DFT results

With DFT-r2SCAN, we obtain for BaCaNi2Ru2Ge4 [C222] an E_f of -0.50 eV atom⁻¹. Calculations on YAuOSe [P4/nmm] with DFT-PBEsol yield a lowest Γ-point phonon frequency excluding acoustic modes (imaginary reported as negative) of -73.73 cm-1. Calculations on CsK2InCl6 [R-3] with BLYP yield an isotropic shear modulus μ (Hill approximation) of 5.70 GPa, a Young's modulus E in the Hill approximation of 14.80 GPa, a C11 of 21.22 GPa, a C12 of 9.43 GPa, a C13 of 7.48 GPa and a C33 of 19.68 GPa. With rVV10, we obtain for In3GaTe2Se2 [Cm] an isotropic shear modulus μ (Hill approximation) of 11.99 GPa, a Young's modulus E in the Hill approximation of 30.86 GPa and a Poisson's ratio (Hill) of 0.286. Calculations on BaCaW2O8 [I-4m2] (constrained to the BaSrW2O8 lattice) with PET-OMAD-S (machine-learned potential) yield a lowest Γ-point phonon frequency excluding acoustic modes (imaginary reported as negative) of -58.15 cm-1. Calculations on InAl2N3 [I-4m2] (at 5 gigapascals) with DFT-r2SCAN yield a theoretical direct gap Eg,dir of 2.354 eV. Calculations on NbWAu8 [Cmmm] with PET-MAD-S 1.6 (machine-learned potential) yield a lowest Γ-point phonon frequency excluding acoustic modes (imaginary reported as negative) of 40.58 cm-1. Calculations on CrFe4Co [F-43m] with DFT-PBEsol (remark: doubtful) yield a DOS within ~0.2 eV of EF of 0.908 states/eV per atom, a spin polarization P close to the Fermi level of -5.86 %, an isotropic shear modulus μ (Hill approximation) of 129.2 GPa, a Young's modulus E in the Hill approximation of 317.1 GPa, a C11 of 333.1 GPa and a C12 of 124.5 GPa.